Calculated properties

compound & case & theory & remark & electron barrier (interface that the polarization points away from) [eV] & electron barrier (interface that the polarization points toward) [eV] & hole barrier (interface that the polarization points away from) [eV] & hole barrier (interface that the polarization points toward) [eV] \\
\hline
a shorted capacitor of wurtzite ZnO (0001) between Ir(111) electrodes & 8 cation planes thick, fcc Ir strained to fit the film, abrupt single-domain model & RPBE on r2SCAN+rVV10 geometries & the same calculation in HSE06 missed its lab check; carriers spilled into the film in r2SCAN+rVV10, so barriers and fields reflect a pinned band edge, not the interface & -0.56 & 0.30 & 1.47 & 0.61 \\